Simulation summary

| Crystal | Symmetry | Case | Functional | Remark | Volume [Å³/atom] |
|---|---|---|---|---|---|
| Co2FeRh | I-4m2 | - | PET-OMat-S (machine-learned potential) | - | 12 |
| Fe2GaMn | P4/mmm | - | r2SCAN | doubtful | 13 |
| BaLaO6SrTa | Cm | uniaxial strain ∥ [001]: -1.5% | MACE-MPA-0 (machine-learned potential) | - | 16 |
| Pt3Co4Ni | Pm | - | PBEsol | - | 12 |